formula & space group & case & functional & remark & result \\
\hline
CdZn$_5$S$_5$Se & Cm & - & rMS-RPBEl & - & computed maximum gap around the Fermi energy 1.788 eV; computed highest occupied to lowest unoccupied eigenvalue gap 1.788 eV \\
Sr$_4$RuMnO$_8$ & Cmmm & S$_\text{O}$ defect (next to 1 Mn), 1 of 16 replaced & PBEsol & not the ground state & ΔE$_{sub}$ 2.42 eV \\